Computed values

β-tin monosulfide, interstitial nitrogen atom
functional: a hydrogen-like model (on r²SCAN+rVV10's band mass)
remark: a hydrogen-like estimate
defect's acceptor level, above the valence-band top: 0.00 eV
defect's deepest level, from the nearer band edge: 0.00 eV

ordered Ga$_{0.875}$Al$_{0.125}$Sb [F$\bar{4}$3m]
functional: r²SCAN+rVV10
bulk modulus: 56 GPa

intermetallic ErMgAu [P$\bar{6}$2m]
functional: r2SCAN
bulk modulus: 81 GPa

8H-zinc sulfide
functional: r²SCAN+U, scaled to measurement
energy of Mn²⁺'s emission from r2SCAN+U: 2.17 eV